DFT results

InGaAlN3 (Cm) by LDA → ΔE_f -0.9 eV/atom
layered LiMoO2 (R-3m), at 6 GPa by r2SCAN → volume per atom 9 Å3/atom
TlSnBr3 (R3c) by PBEsol → volume per atom 36 Å3/atom
LaPd₄Pt (#65) by PBEsol → ΔE_f -0.6 eV/atom
CGe₃ (#115) by PBEsol → volume per atom 17 Å3/atom
Al₂As₃In₂P (#160) by PBEsol (remark: without LO-TO splitting) → ω_max(Γ) 414 1/cm
Hf₂Ru₃Zr (#123) by r2SCAN → volumetric mass density 12.23 g/cm^3, average distance from each atom to its closest neighbor 2.802 Å, a 3.240 Å, c 9.719 Å, Hf-site bond length averaged over the 8 nearest neighbours 2.800 Å
Cu₃Hf₂Rh (#99), pressure: 16 GPa by vdW-DF3-opt1 → D(E) averaged from about 0.2 eV below to about 0.2 eV above E_F 0.484 states/eV per atom